First-principles data

single Pb atom adsorbed on monolayer 1T-PtS2; r2SCAN+rVV10; shortest distance to an S atom at the most stable adsorption site: 2.75 angstrom; adatom z coordinate at its ground-state site, with the clean surface's topmost atom at z = 0: 1.98 angstrom; net Bader charge at the lowest-energy adsorption site: 0.88 e; Hirshfeld spin moment (absolute value) of the adsorbed atom at its global-minimum adsorption site: 0.00 Bohr magnetons
polar Pca2₁ phase of HfO2 with 6.25 cat.% Sc and compensating vacancies on 1.56% of O sites, (001) layer under equibiaxial strain of +3%, one Hf30Sc2O63 special quasi-random cell, domain-wall-free switching through Pbcm with oxygen displaced across the cation layers; r2SCAN+rVV10 (remark: not checked against measurements); ΔE_sw (switching barrier): 171.4 meV per formula unit; ΔE(reversed − initial), same dopant site occupancy: 2.4 meV per formula unit; ½ΔP on switching, c-axis component: 72.3 μC/cm²
monoclinic HfO2 [P21/c], Ti on Hf's site next to interstitial N, net spin 0 μB at charge -1 and 1 μB at charge -2, in a metastable form at charge -2; DD-r2SCAN (remark: one charge is never the lowest (negative U); such values missed their lab check); reorganization energy in charge state -1, from the optimized geometry of charge state -2: 1.14 eV; reorganization energy in charge state -2, from the optimized geometry of charge state -1: 1.07 eV
Rh(111) (clean surface), ordered monolayer of the phosphonic acid C18H39O3P (R-PO(OH)2 → RPO3H* + ½ H2, R = octadecyl), areal density 3.22 nm⁻², 1-molecule supercell; BEEF-vdW on rev-vdW-DF2 geometries (remark: not checked against measurements); energy change per molecule on reaction of the gas with the uncoated surface (negative if energy is released): -2.20 eV; Φ_bare: 5.37 eV
bare AlN(10-10) surface, surface Al atom (bonded to 3 N, and to Cl of the adsorbate; level with the adsorbate-free surface's top heavy atom) beside intact adsorbed SiHCl3, adsorbate coverage of 1.08 per nm²; HSE06 ΔSCF on r2SCAN+rVV10 geometries (remark: its lab check passed, but had no case like this; partly dissociated, with a bond stretched by over 18%; at best metastable, as a reacted form is lower); Al 2p3/2 binding energy shift relative to the substrate peak: 0.52 eV
β-Si3N4(0001) slab covered with 6.0 Cl/nm² and 6.0 NH/nm², etch step (*N)2(*NH)SiCl + HF(g) + H2O(g) → (*N)2SiClF + *NH2 + H2O(g) (HF breaking the Si-N back bond (to *NH), with H2O as the proton's relay), 1.50 nm² surface cell; HSE06-D3(BJ)//r2SCAN+rVV10 with a ωB97M-V cluster correction (remark: not checked against measurements); co-adsorption energy of the two reactant molecules (negative if bound): -0.64 eV
amorphous mixed oxide of indium, gallium and zinc in the atomic proportions 10:1:1, H atom (neighbours In at 1.74 Å (which has 4 O); nearest O at 2.71 and 2.75 Å) at an O vacancy with one H 2.5 Å away (charge -1; as H on metal; the missing O was bonded to 3 In and 1 Ga; the metals nearest to the vacant site are Ga at 1.6 Å, In at 2.1 Å, In at 2.2 Å, In at 2.4 Å and In at 3.6 Å); LAK on r2SCAN geometries (remark: such values missed their lab check, which had only other elements; a learned potential made the glass; the structure isn't a minimum in HSE06; metals trap two of the electrons, and in HSE06 such forms are almost never as stable as charge +1); C_Q (e²qQ/h) of ²H: 0.059 MHz; asymmetry parameter η of the electric field gradient tensor: 0.02
one adsorbed Sb atom on an Hf(0001) substrate; RPBE (remark: the same calculation in r2SCAN+rVV10 missed its lab check on barriers; the slab's magnetism may be an artefact); minimum activation energy for surface diffusion by hopping: 0.124 eV
an O vacancy with added 2 F near the interface of SiO2 on the polar faces of 4H-SiC, 3.1 Å into the amorphous SiO2 from interface 1, the Si face, (0001), of 4H-SiC against SiO2; r2SCAN (remark: one site in one model; shallow levels aren't counted; its depth differs with its charge); charge state stable throughout the bandgap of 4H-SiC: 0.00 e
yttrium (Y) [P63/mmc, hexagonal], (01-12) slab, 17.0 Å slab model cut between planes separated by 1.42 Å, atomic positions optimized in a (1×1) cell; r2SCAN (remark: a lower, probably false magnetic state was set aside); work function Φ: 2.83 eV [measured: Y (hcp, P63/mmc): work function = 3.1 eV (polycrystal)]
excess helium atom in a-Ti35Al15N50, in one cell, at the highest saddle of the easiest endless path, with nearby atoms Ti 1.81, Ti 1.93, N 2.02, N 2.08 Å away, without zero-point energy; r2SCAN (remark: not checked against measurements; for H in metallic glasses such barriers are mostly above the measured ones; a learned potential made the glass); permeation barrier per He atom with respect to He gas: 2.88 eV; activation energy for diffusion: 1.97 eV
amorphous mixed oxide of indium, gallium and zinc in the atomic proportions 5:1:6, O atom (bonded to 1 In and 3 Zn; 3.89 Å from the defect) at interstitial H (charge +1; as a hydroxyl; nearest metals Zn at 2.5 Å, Zn at 2.5 Å, Zn at 2.5 Å, Zn at 2.6 Å and Zn at 2.8 Å); r2SCAN (remark: not checked against measurements; a learned potential made the glass; includes a lasting rearrangement of the glass; without the cell's charged background, about 0.2 eV higher per unit of positive charge; with the core hole its sign may differ); initial-state O 1s core-level binding energy shift relative to the O average in the defect-free film: 0.36 eV; O 1s binding energy shift in the initial-state approximation, relative to the same atom without the defect: -0.05 eV